DFT results

compound  space group  system  functional  result
URhIn  P-62m, #189  +1.5% biaxial strain in the (0001) plane  MACE-MPA-0 (machine-learned potential)  strain energy 2.105 meV/atom; average in-plane stress (σxx + σyy)/2 (tensile > 0) 1.025 GPa
ScInS2  R3m  -  vdW-DF2  formation energy -1.56 eV/atom
Au9Li2Cu  Cmmm, #65  -  PBEsol  K0 131 GPa
MgZrF6  P4/mmm, #123  +2.4% biaxial strain in the (001) plane  LDA  strain energy 15.17 meV/atom; average in-plane stress (σxx + σyy)/2 (tensile > 0) 5.936 GPa